Simulation summary

DFT-PBEsol predicts that Ti9MnGe7 in P-31m, #162 (dopants far apart) has a density of states within about 0.4 eV of the Fermi level of 0.668 states/eV per atom, a spin polarisation near the Fermi level of 0.66 %, a net spin moment of the cell of 0.653 μB, a largest spin moment on one atom of 0.429 μB and an interaction energy of the pair (negative for attraction) of -0.244 eV.